Computed values

Compound & Symmetry & System & Theory & Remark & Result \\
\hline
gas-phase dissociative ionization e⁻ + MnCp(CO)(N2) → Mn(CO)(N2) + Cp⁺ + 2 e⁻ & - & - & ωB97M-V//ωB97X-D3(BJ) & not checked against measurements; far from the other functionals; a ground state's spin is unsure & thermochemical threshold at 0 K 11.97 eV \\
hexagonal NbSi$_2$ (niobium disilicide) & No. 180 & neutral $\mathrm{V_{Nb}}$ defect, removed Nb referred to the pure element & PBEsol on rescaled r²SCAN geometries & not checked against measurements & defect formation enthalpy ΔH$_f$ 3.86 eV \\
silicon-I & - & $\mathrm{Pd_{i}}$ defect, neutral & HSE06 (partly with r²SCAN force constants) + T-matrix & not checked against measurements; rough, as an atom is too loosely held to be harmonic & f$_{res}$,min from the phonon scattering phase shifts, sharp or broad resonance 1.1 THz \\
clean monoclinic ZrO$_2$($\bar{1}$11) slab & - & Si atom (bonded to 2 H and 2 Cl, and to O of the surface) of intact adsorbed SiH2Cl2, coverage 0.75 per nm² & r²SCAN+rVV10 & at best metastable, as a reacted form is lower & smallest bond length d(Si–H) 1.47 Å; maximum Si–H bond length 1.65 Å; smallest bond length d(Si–Cl) 2.18 Å; maximum Si–Cl bond length 2.20 Å; Si(adsorbate)-O(surface) bond distance 1.64 Å; height along the surface normal, measured from the adsorbate-free slab's topmost heavy atom 1.5 Å \\